Relaxed structures from a DFT study of interstitial C near the interface of SiO2 on 4H-SiC(1-100)

They can include metastable forms and reference structures, such as a clean host or a free molecule. Learned potentials proposed many of the starting structures, and made any amorphous part.

A periodic cell (C81H4O69Si112, charge +1, net moment 1 μB), relaxed in r2SCAN:
266
Lattice="12.3112 0 0 0 10.0772 0 -0.1149 0.7693 25.09" pbc="T T T"
Si 4.511 5.316 0.144
C 4.576 7.23 0.112
Si 7.609 5.203 0.166
C 7.743 7.109 0.182
C 1.47 7.211 0.214
H 3.003 10.064 0.153
Si 10.739 5.177 0.334
Si 1.468 5.322 0.287
C 10.727 7.068 0.36
C 6.058 4.619 1.034
Si 6.13 7.817 0.995
Si 6.072 2.738 1.108
Si 12.283 2.676 1.14
Si 3.01 2.815 1.106
C 9.142 4.581 1.12
Si 3.035 7.795 1.097
C 6.136 9.702 1.115
Si 9.169 2.737 1.204
C 12.291 4.564 1.156
C 3.021 4.709 1.167
Si 9.198 7.798 1.177
Si 12.269 7.789 1.166
C 3.019 9.663 1.177
C 9.166 9.694 1.155
C 12.214 9.665 1.178
Si 1.478 0.22 2.026
Si 4.568 0.242 1.992
Si 7.628 0.253 2.034
C 1.512 2.114 2.021
C 4.535 2.14 1.99
C 7.611 2.148 2.045
Si 10.702 0.206 2.073
C 10.726 2.1 2.053
Si 6.086 5.269 2.842
C 6.103 7.165 2.787
Si 12.286 5.229 2.92
Si 3.033 5.283 2.926
Si 9.169 5.256 2.897
C 12.269 7.131 2.932
C 3.034 7.169 2.892
C 9.186 7.151 2.949
Si 7.598 7.828 3.696
Si 1.5 2.725 3.804
Si 4.551 2.749 3.781
Si 10.736 2.718 3.803
Si 7.622 2.772 3.807
C 1.503 4.618 3.832
C 4.574 4.641 3.792
C 10.729 4.596 3.778
C 7.628 4.67 3.796
Si 1.504 7.767 3.811
Si 4.576 7.792 3.753
Si 10.73 7.755 3.838
C 1.479 9.654 3.812
C 4.568 9.678 3.782
C 7.621 9.704 3.78
C 10.701 9.645 3.854
Si 3.024 0.208 4.688
Si 6.086 0.241 4.681
Si 12.258 0.191 4.71
Si 9.147 0.261 4.66
C 3.031 2.105 4.694
C 6.095 2.134 4.68
C 12.266 2.088 4.702
C 9.178 2.161 4.697
Si 10.864 5.145 5.539
C 4.566 7.154 5.549
C 7.535 7.338 5.484
Si 1.528 5.225 5.612
Si 4.578 5.263 5.57
Si 7.63 5.338 5.557
C 10.963 6.997 5.572
C 1.553 7.122 5.601
C 8.577 8.235 6.151
Si 6.106 2.756 6.447
C 9.029 9.661 6.389
Si 3.032 2.716 6.47
Si 9.192 2.738 6.486
Si 12.278 2.663 6.488
C -0.003 4.54 6.518
C 3.063 4.604 6.495
C 6.129 4.654 6.452
C 9.237 4.767 6.505
Si 0.062 7.732 6.519
Si 3.063 7.759 6.48
Si 6.043 7.822 6.464
C 3.022 9.647 6.474
C 12.254 9.613 6.49
C 6.068 9.698 6.467
Si 9.619 7.03 6.753
C 4.579 2.113 7.329
Si 7.592 0.25 7.364
C 1.494 2.063 7.367
C 7.642 2.146 7.355
C 10.712 2.056 7.381
Si 10.681 10.194 7.364
Si 1.489 10.254 7.383
Si 4.55 10.298 7.356
Si 6.131 5.243 8.236
C 6.172 7.135 8.221
Si -0.019 5.191 8.303
Si 3.071 5.222 8.287
C -0.004 7.093 8.309
C 3.085 7.117 8.268
Si 9.24 5.132 8.424
C 9.313 6.983 8.512
Si 1.498 2.68 9.141
Si 4.597 2.711 9.091
Si 7.653 2.699 9.148
C 7.643 4.575 9.132
Si 4.641 7.737 9.147
C 4.597 9.621 9.117
C 7.687 9.634 9.121
Si 10.767 2.655 9.206
C 1.515 4.572 9.166
C 4.626 4.599 9.172
Si 1.548 7.729 9.177
Si 7.697 7.749 9.153
C 1.507 9.613 9.16
C 10.75 9.606 9.173
C 10.78 4.535 9.257
Si 10.812 7.723 9.295
C 3.062 2.04 9.924
C 6.108 2.059 9.97
C 9.196 2.062 10.031
Si 3.067 10.22 10.021
Si 6.13 10.254 10.001
C 0 2.066 10.121
Si -0.012 10.247 10.094
Si 9.215 10.256 10.055
Si 1.509 5.222 10.941
Si 7.654 5.235 10.881
C 4.686 7.11 10.93
C 7.695 7.134 10.945
Si 4.665 5.216 10.995
C 1.546 7.113 10.951
Si 10.755 5.232 11.073
C 10.763 7.129 11.076
Si 3.053 2.689 11.627
Si 6.077 2.666 11.731
Si 9.221 2.671 11.811
C 3.058 4.577 11.759
C 9.137 4.551 11.794
Si 3.135 7.687 11.792
Si 6.189 7.796 11.844
C 3.087 9.557 11.802
C 6.15 9.667 11.765
C 9.231 9.679 11.844
Si 0.003 2.736 11.949
C 6.218 4.542 11.878
Si 0.016 7.752 11.868
Si 9.193 7.804 11.906
C -0.005 9.613 11.893
C -0.01 4.632 11.96
C 4.529 2.075 12.602
C 7.615 2.104 12.642
C 1.63 2.036 12.662
C 10.747 2.074 12.727
Si 1.583 10.212 12.703
Si 4.605 10.264 12.664
Si 7.659 10.316 12.685
Si 10.773 10.278 12.804
O 8.709 4.928 13.164
O 3.315 6.91 13.241
O 0.012 7.096 13.365
Si 3.024 5.319 13.474
O 6.388 7.483 13.469
O 8.976 7.548 13.53
Si 7.165 4.435 13.551
Si 0.124 5.491 13.655
H 10.675 2.463 13.753
O 7.316 2.818 13.896
O 2.141 2.509 13.96
Si 3.787 2.755 14.144
H 4.642 9.8 14.065
O 1.604 5.216 14.229
O 1.725 9.702 14.228
O 7.613 9.707 14.197
O 4.044 4.381 14.331
Si 7.654 8.078 14.358
O 10.825 9.808 14.368
O 11.392 5.081 14.808
O 6.673 5.114 14.892
O 4.219 2.055 15.505
O 2.788 7.732 15.743
Si 1.756 8.989 15.679
O 7.639 7.801 15.947
Si 11.182 9.401 15.907
O 0.231 8.512 15.974
Si 11.323 4.681 16.378
Si 6.106 5.158 16.408
O 5.066 6.402 16.449
O 11.006 3.094 16.454
O 9.943 8.666 16.6
O 11.504 0.614 16.803
Si 3.982 7.519 16.837
O 2.276 10.096 16.754
Si 4.197 2.828 16.933
O 5.485 3.776 16.972
O 2.949 3.848 17.076
O 0.441 4.929 17.137
O 10.105 5.458 17.08
O 4.617 9.02 17.102
O 7.402 5.28 17.315
Si 8.498 8.351 17.253
Si 11.687 2.034 17.472
O 0.928 2.421 17.708
Si 3.58 10.143 17.732
Si 1.528 3.923 17.827
O 4.164 1.566 17.953
Si 8.797 5.542 18.033
O 7.763 9.645 17.954
O 3.243 7.09 18.219
O 8.68 7.152 18.364
O 11.021 2.155 18.931
O 8.912 4.374 19.17
O 3.169 9.583 19.198
O 1.808 4.337 19.362
Si 8.014 10.218 19.487
Si 3.326 8.004 19.559
O 9.59 9.805 19.596
O 7.887 1.798 19.777
O 4.815 7.771 20.136
Si 8.564 3.252 20.323
O 11.688 8.159 20.316
Si 11.278 2.163 20.532
O 2.084 7.59 20.48
O 7.011 9.329 20.462
Si 10.673 9.38 20.714
Si 1.197 4.344 20.856
O 0.199 3.082 21.012
O 0.371 5.736 21.05
Si 6.107 8.08 21.05
O 11.544 10.717 21.031
O 9.902 2.782 21.115
Si 0.596 7.342 21.052
O 6.936 6.692 21.232
O 7.784 4.187 21.441
O 2.431 4.157 21.926
O 9.675 8.991 21.92
Si 7.799 5.66 22.149
O 9.238 6.441 22.353
O 5.482 8.367 22.512
O 0.585 7.912 22.556
Si 9.372 7.916 23.049
O 2.905 8.993 23.076
Si 2.731 4.526 23.467
Si 1.377 8.815 23.612
Si 4.444 8.964 23.568
O 4.082 5.437 23.735
O 7.299 5.492 23.702
O 0.745 10.33 23.668
O 4.931 10.534 23.696
O 7.619 0.944 23.831
O 10.472 0.904 23.868
O 1.447 5.444 23.884
O 7.998 8.281 23.888
H 10.679 5.519 24.018
O 10.644 8.16 24.036
Si 11.961 1.065 24.542
Si 6.135 1.163 24.51
Si 9.046 1.244 24.568
O 2.84 3.285 24.555
O 5.93 2.773 24.72
O -0.109 2.683 24.753
O 9.06 2.866 24.795

A periodic cell (C81H4O69Si112, charge +1, net moment 1 μB), relaxed in r2SCAN:
266
Lattice="12.3112 0 0 0 10.0772 0 -0.1149 0.7693 25.09" pbc="T T T"
C 4.629 7.226 0.141
Si 7.644 5.204 0.17
Si 4.548 5.312 0.153
C 7.785 7.108 0.187
C 1.518 7.213 0.218
H 3.066 10.058 0.164
Si 10.775 5.18 0.326
Si 1.501 5.323 0.289
C 10.773 7.072 0.332
C 6.094 4.616 1.045
Si 6.185 7.812 1.031
Si 0.011 2.685 1.142
Si 6.119 2.732 1.116
Si 3.048 2.809 1.101
C 9.177 4.585 1.115
Si 3.079 7.791 1.11
Si 9.252 7.805 1.149
C 6.201 9.696 1.137
C 9.229 9.701 1.139
Si 9.216 2.744 1.201
C 0.012 4.57 1.16
C 3.053 4.704 1.166
Si -0.002 7.794 1.154
C 3.071 9.657 1.188
C 12.264 9.673 1.171
Si 1.525 0.221 2.026
Si 4.623 0.224 2.001
Si 7.708 0.253 2.038
C 1.552 2.115 2.02
C 4.576 2.12 1.983
C 7.662 2.149 2.048
Si 10.755 0.225 2.068
C 10.768 2.12 2.058
Si -0.009 5.234 2.929
Si 3.051 5.279 2.921
Si 6.126 5.26 2.857
Si 9.211 5.267 2.89
C 0 7.133 2.919
C 3.077 7.168 2.905
C 6.173 7.159 2.853
C 9.255 7.158 2.897
Si 7.724 7.827 3.712
Si 1.533 2.725 3.804
Si 4.582 2.724 3.763
Si 10.768 2.743 3.819
Si 7.685 2.775 3.809
C 1.526 4.618 3.832
C 4.59 4.601 3.765
C 10.745 4.632 3.806
C 7.664 4.677 3.803
Si 1.529 7.767 3.811
Si 4.625 7.773 3.781
Si 10.78 7.773 3.811
C 1.528 9.654 3.812
C 4.638 9.664 3.807
C 7.721 9.703 3.785
C 10.769 9.66 3.833
Si 6.185 0.28 4.632
Si -0.001 0.209 4.712
Si 3.076 0.19 4.686
Si 9.246 0.237 4.71
C -0.01 2.107 4.704
C 3.066 2.086 4.69
C 9.222 2.135 4.708
C 6.138 2.166 4.665
Si 4.466 5.133 5.529
C 4.397 6.988 5.529
C 7.767 7.356 5.52
Si 1.487 5.225 5.612
Si 7.671 5.324 5.573
Si 10.748 5.263 5.584
C 1.479 7.123 5.601
C 10.776 7.148 5.59
C 6.727 8.308 6.135
C 6.314 9.723 6.375
Si -0.021 2.718 6.482
Si 3.042 2.662 6.475
Si 6.143 2.729 6.454
Si 9.229 2.761 6.481
C 3.012 4.539 6.513
C 12.259 4.605 6.498
C 6.084 4.719 6.488
C 9.195 4.663 6.472
Si 2.982 7.727 6.497
Si -0.03 7.759 6.502
Si 9.295 7.821 6.491
C -0.002 9.646 6.492
C 3.082 9.61 6.469
C 9.278 9.698 6.494
Si 5.755 7.043 6.696
C 4.623 2.05 7.316
Si 4.66 10.204 7.322
Si 10.793 0.227 7.399
Si 7.757 0.265 7.37
C 1.503 2.061 7.365
C 10.762 2.124 7.397
C 7.692 2.152 7.359
Si 1.53 10.252 7.381
Si 3.03 5.185 8.301
Si 9.205 5.247 8.269
Si 12.251 5.225 8.288
C 3.037 7.088 8.286
C 9.195 7.14 8.252
C 12.258 7.118 8.288
Si 6.096 5.115 8.379
C 6.068 6.965 8.452
Si 4.584 2.646 9.097
Si 1.483 2.678 9.14
C 7.675 4.572 9.132
C 4.613 9.58 9.112
C 7.681 9.634 9.121
Si 7.681 2.699 9.151
Si 10.754 2.719 9.197
C 4.562 4.522 9.21
C 1.471 4.57 9.163
C 10.715 4.611 9.217
Si 1.49 7.728 9.175
Si 4.56 7.701 9.23
Si 7.664 7.746 9.153
Si 10.722 7.754 9.193
C 1.503 9.611 9.158
C 10.763 9.643 9.172
C 3.045 2.011 9.925
C 6.116 2.051 9.967
C 9.204 2.067 10.034
Si 3.06 10.199 10.014
Si 6.136 10.245 10
C -0.018 2.09 10.118
Si -0.022 10.263 10.097
Si 9.223 10.263 10.055
Si 1.466 5.22 10.938
Si 7.643 5.233 10.879
C 1.501 7.111 10.948
C 7.673 7.132 10.942
Si 4.622 5.191 11.031
Si 10.708 5.254 11.033
C 4.627 7.089 10.993
C 10.699 7.147 10.998
Si 3.027 2.676 11.627
Si 6.063 2.659 11.729
Si 9.208 2.675 11.813
C 3.009 4.565 11.771
C 9.115 4.553 11.795
Si 3.078 7.68 11.825
Si -0.045 7.754 11.825
C 3.069 9.551 11.802
C 6.134 9.659 11.765
C 9.217 9.685 11.842
Si -0.022 2.744 11.944
C 6.199 4.535 11.875
C 12.25 4.639 11.939
Si 6.162 7.787 11.854
Si 9.167 7.812 11.889
C -0.025 9.616 11.889
C 4.51 2.073 12.601
C 7.6 2.101 12.641
C 1.603 2.032 12.663
C 10.73 2.076 12.731
Si 1.561 10.207 12.702
Si 4.587 10.26 12.662
Si 7.644 10.313 12.684
Si 10.757 10.282 12.806
O 8.691 4.929 13.167
O 3.226 6.905 13.273
O 12.225 7.092 13.324
Si 2.955 5.308 13.488
O 6.377 7.477 13.475
O 8.965 7.549 13.517
Si 7.149 4.429 13.55
Si 0.053 5.493 13.635
H 10.664 2.466 13.757
O 7.302 2.814 13.896
O 2.12 2.499 13.961
Si 3.763 2.754 14.144
H 4.628 9.797 14.064
O 1.527 5.207 14.222
O 1.721 9.69 14.224
O 7.603 9.704 14.195
O 3.992 4.384 14.339
Si 7.649 8.075 14.355
O 10.815 9.813 14.372
O 11.338 5.082 14.804
O 6.642 5.105 14.886
O 4.208 2.06 15.504
Si 1.75 8.987 15.681
O 2.779 7.728 15.76
O 7.637 7.798 15.944
Si 11.175 9.401 15.908
O 0.224 8.511 15.97
Si 11.309 4.678 16.374
Si 6.1 5.156 16.409
O 10.996 3.09 16.454
O 5.069 6.407 16.454
O 9.941 8.658 16.601
O 11.495 0.61 16.812
Si 3.983 7.521 16.843
O 2.27 10.097 16.753
Si 4.188 2.831 16.933
O 5.477 3.778 16.978
O 2.942 3.855 17.077
O 0.434 4.928 17.12
O 10.107 5.458 17.098
O 4.613 9.024 17.099
O 7.407 5.27 17.3
Si 8.494 8.347 17.252
Si 11.683 2.034 17.472
O 0.926 2.422 17.699
Si 3.575 10.145 17.73
Si 1.519 3.927 17.822
O 4.155 1.569 17.952
Si 8.79 5.538 18.037
O 7.767 9.644 17.955
O 3.26 7.088 18.231
O 8.665 7.148 18.365
O 11.03 2.166 18.937
O 8.9 4.373 19.177
O 3.17 9.584 19.197
O 1.793 4.342 19.358
Si 8.028 10.214 19.488
Si 3.338 8.008 19.566
O 9.606 9.803 19.587
O 7.899 1.793 19.783
O 4.825 7.786 20.151
Si 8.569 3.248 20.331
O 11.702 8.16 20.334
Si 11.289 2.168 20.537
O 2.098 7.588 20.485
O 7.031 9.323 20.466
Si 10.684 9.384 20.714
Si 1.206 4.348 20.862
O 0.209 3.085 21.026
O 11.554 10.721 21.03
O 9.911 2.785 21.119
O 0.383 5.74 21.067
Si 0.614 7.346 21.065
Si 6.127 8.076 21.055
O 6.947 6.681 21.226
O 7.791 4.179 21.453
O 2.452 4.164 21.923
O 9.674 8.998 21.912
Si 7.811 5.656 22.151
O 9.25 6.439 22.347
O 5.523 8.355 22.527
O 0.627 7.92 22.567
Si 9.387 7.916 23.039
O 2.96 8.986 23.092
Si 2.76 4.531 23.465
Si 1.428 8.819 23.618
Si 4.497 8.957 23.59
O 4.11 5.445 23.739
O 7.317 5.496 23.707
O 0.803 10.338 23.668
O 4.986 10.525 23.719
O 7.672 0.946 23.832
O 10.528 0.914 23.856
O 1.475 5.444 23.887
O 8.016 8.281 23.887
H 10.714 5.512 24.012
O 10.674 8.157 24.007
Si 12.015 1.074 24.537
Si 6.194 1.155 24.523
O 2.879 3.286 24.549
Si 9.103 1.254 24.56
O 5.982 2.765 24.729
O -0.065 2.693 24.753
O 9.11 2.875 24.791

A periodic cell (C81H4O69Si112, charge +2), relaxed in r2SCAN:
266
Lattice="12.3112 0 0 0 10.0772 0 -0.1149 0.7693 25.09" pbc="T T T"
Si 4.538 5.287 0.146
C 4.616 7.199 0.137
Si 7.63 5.177 0.16
C 7.77 7.081 0.186
C 1.505 7.192 0.218
H 3.06 10.037 0.152
Si 10.765 5.154 0.323
Si 1.497 5.304 0.287
C 10.754 7.046 0.353
C 6.084 4.588 1.038
Si 6.17 7.779 1.024
Si 0.008 2.669 1.126
Si 6.101 2.705 1.109
Si 3.042 2.797 1.099
C 9.165 4.553 1.111
Si 3.069 7.771 1.102
C 12.267 9.649 1.149
C 6.177 9.663 1.137
Si 9.198 2.711 1.196
C 0.004 4.551 1.158
C 3.048 4.688 1.17
Si 9.224 7.767 1.169
Si 12.298 7.769 1.151
C 3.062 9.64 1.178
C 9.209 9.666 1.151
Si 1.522 0.209 2.008
Si 4.607 0.214 1.998
Si 7.669 0.199 2.041
Si 10.763 0.201 2.015
C 1.543 2.1 2.016
C 4.565 2.111 1.993
C 7.644 2.093 2.045
C 10.763 2.095 2.046
Si 6.108 5.23 2.847
C 6.154 7.132 2.839
Si -0.008 5.219 2.921
Si 9.188 5.221 2.886
Si 3.055 5.263 2.926
C 9.214 7.118 2.933
C 12.294 7.119 2.93
C 3.062 7.151 2.903
Si 1.533 2.723 3.794
Si 4.575 2.721 3.778
Si 7.636 2.732 3.786
Si 10.779 2.742 3.793
C 1.521 4.61 3.83
C 4.593 4.61 3.795
C 7.645 4.602 3.774
C 10.742 4.615 3.798
Si 7.671 7.73 3.783
Si 10.751 7.731 3.808
Si 1.524 7.76 3.805
Si 4.607 7.76 3.766
C 1.523 9.649 3.799
C 4.613 9.649 3.791
C 7.691 9.635 3.841
C 10.792 9.628 3.789
Si 9.262 0.313 4.458
Si 0.013 0.209 4.691
Si 3.064 0.197 4.681
Si 6.126 0.206 4.692
C -0.018 2.102 4.703
C 3.054 2.091 4.694
C 6.122 2.092 4.684
C 9.21 2.148 4.673
Si 1.516 5.241 5.6
Si 4.579 5.226 5.57
Si 7.626 5.173 5.557
Si 10.754 5.21 5.578
C 1.504 7.133 5.596
C 4.583 7.121 5.561
C 7.612 7.062 5.557
C 10.731 7.122 5.609
C 9.665 9.997 6.258
Si 0.003 2.745 6.471
Si 3.048 2.718 6.466
Si 6.108 2.704 6.454
Si 9.215 2.702 6.49
C 3.05 4.604 6.493
C 6.108 4.58 6.469
C 9.198 4.595 6.484
C 12.278 4.619 6.494
Si 9.143 7.413 6.515
Si -0.026 7.74 6.51
Si 3.05 7.74 6.48
Si 6.096 7.721 6.475
C 0.036 9.636 6.48
C 3.049 9.63 6.466
C 6.065 9.622 6.469
C 8.771 9.242 6.735
C 4.584 2.078 7.336
C 1.508 2.089 7.363
C 7.661 2.058 7.362
C 10.789 2.159 7.421
Si 1.557 10.273 7.386
Si 4.542 10.266 7.37
Si 11.014 0.325 7.495
Si 7.417 10.295 7.519
Si 6.111 5.215 8.244
C 6.136 7.113 8.247
Si 3.05 5.226 8.287
Si 9.204 5.176 8.307
Si 12.267 5.232 8.292
C 3.056 7.122 8.269
C 9.199 7.07 8.322
C 12.271 7.126 8.29
Si 1.492 2.707 9.146
Si 4.585 2.708 9.099
C 7.641 4.582 9.114
C 4.584 9.617 9.136
Si 7.655 2.705 9.157
Si 10.763 2.74 9.237
C 1.487 4.594 9.158
C 4.601 4.595 9.175
C 10.735 4.612 9.233
Si 1.515 7.746 9.168
Si 4.609 7.729 9.16
Si 7.648 7.723 9.191
Si 10.739 7.742 9.198
C 1.502 9.637 9.163
C 7.65 9.621 9.213
C 10.756 9.648 9.169
C 3.049 2.051 9.932
C 6.101 2.067 9.98
C 9.198 2.088 10.035
Si 3.053 10.232 10.041
C -0.011 2.102 10.129
Si -0.009 10.277 10.125
Si 6.086 10.266 10.063
Si 9.215 10.289 10.073
Si 1.481 5.239 10.938
Si 7.636 5.228 10.876
C 1.513 7.131 10.94
C 4.657 7.114 10.94
Si 4.639 5.22 11.003
C 7.669 7.126 10.959
C 10.708 7.162 11.001
Si 10.718 5.267 11.05
Si 3.032 2.704 11.64
Si 6.057 2.677 11.747
Si 9.207 2.688 11.827
C 3.028 4.591 11.76
C 9.118 4.564 11.794
Si 3.103 7.7 11.795
Si -0.031 7.768 11.83
C 3.066 9.571 11.814
C 6.121 9.669 11.806
C 9.217 9.697 11.846
C 6.198 4.548 11.877
C -0.047 4.657 11.944
Si 6.16 7.794 11.866
Si 9.169 7.819 11.896
C -0.024 9.63 11.898
Si -0.015 2.763 11.962
C 4.507 2.088 12.614
C 1.607 2.053 12.674
C 7.599 2.114 12.65
C 10.732 2.089 12.737
Si 1.563 10.225 12.722
Si 4.574 10.277 12.698
Si 7.643 10.326 12.705
Si 10.758 10.292 12.82
O 8.689 4.945 13.16
O 3.281 6.929 13.241
O 12.232 7.109 13.324
Si 2.987 5.339 13.478
O 6.379 7.482 13.482
O 8.968 7.557 13.517
Si 7.149 4.449 13.558
Si 0.074 5.512 13.644
H 10.661 2.478 13.764
O 7.302 2.832 13.9
O 2.118 2.53 13.967
H 4.604 9.815 14.099
Si 3.763 2.777 14.159
O 1.558 5.252 14.21
O 1.715 9.711 14.24
O 7.612 9.707 14.208
O 4.009 4.405 14.334
Si 7.652 8.075 14.367
O 10.815 9.812 14.375
O 11.36 5.084 14.803
O 6.651 5.122 14.895
O 4.206 2.069 15.509
O 2.79 7.735 15.746
Si 1.752 8.988 15.693
Si 11.18 9.396 15.914
O 7.643 7.791 15.95
O 0.226 8.503 15.966
O 11.005 3.089 16.449
Si 11.316 4.677 16.377
Si 6.102 5.161 16.42
O 5.069 6.409 16.462
O 9.943 8.656 16.603
O 11.507 0.608 16.805
Si 3.981 7.525 16.846
O 2.268 10.091 16.771
Si 4.191 2.833 16.945
O 5.482 3.777 16.976
O 2.947 3.859 17.079
O 0.439 4.93 17.122
O 10.105 5.453 17.088
O 4.614 9.026 17.107
O 7.408 5.272 17.311
Si 8.5 8.341 17.261
Si 11.689 2.032 17.47
O 0.93 2.422 17.697
Si 3.576 10.144 17.746
Si 1.523 3.927 17.823
O 4.156 1.569 17.959
Si 8.797 5.532 18.04
O 7.764 9.635 17.956
O 3.242 7.094 18.226
O 8.677 7.142 18.371
O 11.029 2.15 18.932
O 8.91 4.363 19.175
O 3.175 9.582 19.213
O 1.796 4.336 19.359
Si 8.018 10.206 19.489
Si 3.329 8.001 19.569
O 9.594 9.789 19.598
O 7.892 1.784 19.78
O 4.814 7.762 20.154
Si 8.569 3.235 20.324
O 11.689 8.142 20.334
Si 11.285 2.151 20.532
O 2.086 7.581 20.487
O 7.018 9.313 20.465
Si 10.676 9.369 20.717
Si 1.2 4.33 20.858
O 0.207 3.066 21.022
Si 6.12 8.061 21.049
O 11.547 10.705 21.034
O 9.908 2.768 21.117
O 0.376 5.721 21.068
Si 0.601 7.326 21.06
O 6.949 6.671 21.223
O 7.789 4.165 21.448
O 2.444 4.141 21.922
O 9.675 8.983 21.926
Si 7.806 5.639 22.144
O 9.245 6.421 22.36
O 5.52 8.335 22.527
O 0.604 7.891 22.569
Si 9.378 7.898 23.045
O 2.946 8.952 23.089
Si 2.753 4.507 23.459
Si 1.414 8.792 23.608
Si 4.484 8.927 23.581
O 4.102 5.421 23.737
O 7.306 5.472 23.701
O 0.795 10.316 23.652
O 4.962 10.498 23.724
O 7.651 0.912 23.833
O 10.511 0.886 23.864
O 1.469 5.419 23.89
O 8.007 8.263 23.896
H 10.709 5.493 24.009
O 10.652 8.144 24.033
Si 6.173 1.127 24.518
Si 12.009 1.054 24.513
Si 9.08 1.219 24.555
O 2.872 3.266 24.553
O -0.073 2.672 24.742
O 5.962 2.736 24.728
O 9.09 2.839 24.791
